Q: What does ωB97M-V//ωB97X-D3(BJ) give for gaseous WI (name: tungsten monoiodide) (remark: not checked against measurements; includes a large, rough spin-orbit shift; a ground state's spin is unsure)?
A: The adiabatic electron affinity is 1.81 eV.

Q: What does ωB97X-D3(BJ) give for gaseous SiH2⁻ (doublet, anion of: silylene)?
A: The harmonic wavenumber (mode 1 of 3 in ascending order) is 974 cm-1, the harmonic wavenumber (mode 2 of 3 in ascending order) is 1902 cm-1 and the harmonic wavenumber (mode 3 of 3 in ascending order) is 1912 cm-1.

Q: What does transition-state theory with Eckart tunneling on PW6B95-D3(BJ)//ωB97X-D3(BJ) give for the gas-phase reaction CoCp(CO) + Si(OH)2(OSiH3)2 → CoH(OSi(OH)(OSiH3)2)Cp(CO) (second reactant: a molecular model of a geminal silanol; surface modeled: silica) (remark: not checked against measurements; needs a change of spin, so may be far slower)?
A: The log10 of the rate constant in cm³ molecule⁻¹ s⁻¹ (100 °C, singlet path, high-pressure limit) is -29.5, the log10 of the rate constant in cm³ molecule⁻¹ s⁻¹ (200 °C, singlet path, high-pressure limit) is -27.0, the log10 of the rate constant in cm³ molecule⁻¹ s⁻¹ (300 °C, singlet path, high-pressure limit) is -25.4 and the log10 of the rate constant in cm³ molecule⁻¹ s⁻¹ (400 °C, singlet path, high-pressure limit) is -24.2.

Q: What does r2SCAN give for tungsten (W) (No. 229) (strained along the (110) plane normal, no lateral cell relaxation) (remark: past the first instability in r2SCAN)?
A: The true tensile stress (at 24% tensile strain) is 55.4 GPa, the true tensile stress (at 27% tensile strain) is 56.1 GPa, the true tensile stress (at 30% tensile strain) is 55.9 GPa and the true tensile stress (at 33% tensile strain) is 54.9 GPa.

Q: What does r2SCAN+rVV10 give for the reaction [C4H10O3P]* + Mo(CO)6 → [C4H10O3P]Mo(CO)5* + CO at a full inhibitor layer of butylphosphonic acid (bound by BuPO3H2 + OH* → PC4H10O3* + H2O; 3.4 per nm²), less one molecule per cell, on amorphous SiO₂ surface with an OH density of 4.1 nm⁻² (1.45 nm² surface unit cell) (remark: not checked against measurements; one patch of a glass that a learned potential made; the slab has a lower form)?
A: The reaction energy (from the separated reactants to the adsorbed products) is -0.09 eV.

Task: estimate the HSE06 on r2SCAN geometries result for an O atom (bonded to 2 In and 1 Ga; 2.99 Å from the defect) at an O vacancy holding one H (charge -1; as H on metal; the missing O was bonded to 1 In, 1 Ga and 1 Zn; nearest metals In at 1.7 Å, In at 2.0 Å, In at 2.3 Å, Zn at 2.3 Å and Zn at 3.7 Å) in amorphous In-Ga-Zn oxide (In:Ga:Zn = 5:1:6) (remark: such values missed their lab check; a learned potential made the glass; the structure isn't a minimum in HSE06; metals trap two of the electrons, and in HSE06 such forms are almost never as stable as charge +1).
Answer: quadrupole coupling C_Q of ¹⁷O -4.48 MHz

Task: estimate the rev-vdW-DF2 result for the reaction cyclo[CH2CH2CH2CH2CHCH]* → cyclo[CH2CH2CH2CHCHCH]* + H* on Al-terminated γ-TiAl(110) (remark: this method missed its lab check).
Answer: activation barrier from the adsorbed reactant 1.18 eV and energy of the transition state relative to the gas-phase reactant 0.60 eV

Task: estimate the r2SCAN result for an O atom (bonded to 1 In, 1 Ga and 2 Zn; 3.47 Å from the defect) at interstitial H (charge +1; as a hydroxyl; nearest metals Zn at 2.4 Å, Ga at 2.5 Å, Ga at 2.6 Å, In at 2.8 Å and In at 3.0 Å) in amorphous InGaZnO4 of low density (4.75 g/cm³) (remark: not checked against measurements; a learned potential made the glass; includes a lasting rearrangement of the glass; without the cell's charged background, about 0.2 eV higher per unit of positive charge; with the core hole its sign may differ).
Answer: initial-state O 1s binding-energy shift (relative to its element's mean in the defect-free film) 0.66 eV and initial-state O 1s binding-energy shift (relative to the same atom without the defect) 0.31 eV

Task: estimate the transition-state theory on rev-vdW-DF2//r2SCAN+rVV10 result for the reaction O-H* + HfCl4 → O-HfCl3* + HCl at a full inhibitor layer of (dimethylamino)trimethylsilane (bound by SiMe3(NMe2) + H* → SiC3H9* + C2H7N; 2.7 per nm²), less one molecule per cell, on amorphous Al₂O₃ surface with an OH density of 7.2 nm⁻² (supercell area 1.11 nm², p_gas = 10 Pa) (remark: not checked against measurements; one patch of a glass that a learned potential made; the slab has a lower form; with estimated vibrations).
Answer: log10 of the net rate per site in s⁻¹, ignoring competing reactions (150 °C) 2.4, log10 of the net rate per site in s⁻¹, ignoring competing reactions (250 °C) 3.9 and log10 of the net rate per site in s⁻¹, ignoring competing reactions (350 °C) 3.8

Task: estimate the r2SCAN+rVV10 result for a surface Ru atom (bonded to 9 Ru, and to Cl of the adsorbate; 1.2 Å below the adsorbate-free surface's top heavy atom) beside intact adsorbed AlCl3 on 0.25 ML O(hcp)/Ru(0001)-(2×2) (surface coverage 0.99 nm⁻²).
Answer: shortest bond length Ru-Ru 2.58 Å, longest bond length Ru-Ru 2.73 Å and bond length Ru-Cl (to the adsorbate) 2.49 Å

Task: estimate the HSE06 result for a rhodium interstitial defect (Rhᵢ) in beta-silicon nitride (No. 176) (total magnetization (μB): 1 for q = -2, 0 for q = -3) (remark: one charge is never the lowest (negative U); the same atoms are lower as another defect; such barriers missed their lab check, and real ones can be far lower).
Answer: classical capture barrier from the configuration-coordinate curves (electron capture at charge -2) 0.01 eV and Marcus capture barrier (electron capture at charge -2) 0.03 eV

Task: estimate the r2SCAN ΔSCF on r2SCAN+rVV10 geometries result for a surface Ir atom (bonded to 9 Ir, and to S of the adsorbate; 1.2 Å below the adsorbate-free surface's top heavy atom) beside adsorbed atomic S on 0.25 ML O(fcc)/Ir(111)-(2×2) (surface coverage 0.98 nm⁻²).
Answer: core-level Ir 4f7/2 binding energy (from the Fermi level, calibrated to one measured line) 60.44 eV, core-level Ir 4f7/2 binding-energy shift (relative to the substrate's own line) -0.37 eV, initial-state part of the Ir 4f7/2 shift (relative to the substrate's own line) -0.47 eV and final-state (screening) part of the Ir 4f7/2 shift (relative to the substrate's own line) 0.10 eV

Task: estimate the r2SCAN+rVV10 with HSE06 band edges result for Ga on As's site in monoclinic As2Se3 (P21/c) (on the 4e site with 3 Se neighbours at a mean 2.42 Å, in the growth that favours it most, with chemical potentials relative to the elements of -1.39 eV for Ga and 0 eV for As) (remark: a lower state may be missing; not checked against measurements).
Answer: formation energy with Fermi level at valence band top (charge -1) 2.91 eV and formation energy with Fermi level at valence band top (charge -2) 4.56 eV

Q: What does ωB97X-D3(BJ) give for gaseous TiCpH3⁺ (doublet, rearranged, cation of: (cyclopentadienyl)trihydridotitanium)?
A: The shortest Ti-C distance is 2.261 Å and the shortest Ti-H distance is 1.684 Å.

Task: estimate the HISS result for substitutional N at the O site in amorphous In₂O₃ (at an O position whose bonds to In were 2.10, 2.18, 2.21 and 2.22 Å long before the defect was created) (remark: a learned potential made the glass; not checked against measurements, and a related check on crystals missed; one site in one model).
Answer: reaction energy of filling the O vacancy (negative if favourable) (from ½N2, charge +2 when empty and -1 when filled, Fermi level at the conduction band minimum) 1.19 eV

Task: estimate the PW6B95-D3(BJ)//ωB97X-D3(BJ) result for the post-reaction complex for the gas-phase silyl transfer RhCl(CO)₂ + Si₂H₆ → Rh(SiH₃)(CO)₂ + SiH₃Cl (S = 0) (remark: not checked against measurements).
Answer: enthalpy at 298 K relative to the separated reactants -133.5 kJ/mol

Task: estimate the PBE0-D3(BJ) result for the gas-phase reaction MoMe6 + H2O → MoMe5(OH) + CH4 (remark: not checked against measurements; the barrier from the reactants' complex may be much higher).
Answer: activation enthalpy at 298 K (one step, from separated reactants) 54.9 kJ/mol and activation entropy at 298 K and 1 bar (one step, from separated reactants) -164 J/(mol K)

Task: estimate the r2SCAN-D4//ωB97X-D3(BJ) result for the gas-phase dissociative ionization e⁻ + SnMe2F2 → SnMeF2 + CH3⁺ + 2 e⁻ (remark: not checked against measurements).
Answer: thermochemical threshold energy at 0 K 12.79 eV

Q: What does PBE0-D3(BJ)//ωB97X-D3(BJ) give for the gas-phase DEA reaction BHF + e⁻ → BH⁻ + F (remark: not checked against measurements)?
A: The thermochemical threshold energy at 0 K is 6.18 eV.

Q: What does harmonic transition-state theory on RPBE//rev-vdW-DF2 give for the AlH(CH₃)₂F + TiF₃ → Al(CH₃)₂F + TiHF₃ reaction with all species adsorbed on Al-terminated Al₃Ti(110)?
A: The log10 of the forward rate constant in s⁻¹ (200 °C, per site at unit coverages) is 9.0, the log10 of the forward rate constant in s⁻¹ (300 °C, per site at unit coverages) is 9.6, the log10 of the forward rate constant in s⁻¹ (400 °C, per site at unit coverages) is 10.1 and the log10 of the backward rate constant in s⁻¹ (300 °C, per site at unit coverages) is 8.1.

Q: What does LAK on r2SCAN geometries give for an O atom (bonded to 3 In; 2.93 Å from the defect) at an O vacancy (charge +2; the missing O was bonded to 2 In and 1 Ga; nearest metals Ga at 1.8 Å, In at 2.5 Å, In at 2.6 Å, In at 2.9 Å and In at 3.4 Å) in a-InGaO (In:Ga = 2:1) (remark: such values missed their lab check; a learned potential made the glass; includes a lasting rearrangement of the glass)?
A: The quadrupole coupling C_Q of ¹⁷O is -3.93 MHz.

Task: estimate the r2SCAN+rVV10 result for Ti_2/ML-WSe₂ (ML = monolayer) (no reaction with the surface) (remark: this method missed its lab check).
Answer: energy of the heaped or upright form less the flat-lying form 0.76 eV

Task: estimate the r2SCAN+rVV10 result for one Zn atom on free-standing pristine monolayer 1H-WSe2 (at the transition state for passing through).
Answer: distance from the sheet's mid-plane 1.52 Å, Bader charge of Zn 0.46 e, Hirshfeld moment of Zn 0.02 μB, net spin moment 0 μB, shortest Zn-Se distance 2.23 Å and shortest Zn-W distance 2.58 Å

Task: estimate the TASK result for an O vacancy in the near-interface region of crystalline monoclinic HfO₂(001) on amorphous SiO₂ (d = 5.9 Å from interface 2 into the monoclinic HfO₂ layer, site with 3 Hf nearest neighbours) (remark: one site in one model; shallow levels aren't counted).
Answer: stable charge with the Fermi level at the VBM of monoclinic HfO2 2 e and stable charge with the Fermi level at the CBM of monoclinic HfO2 -2 e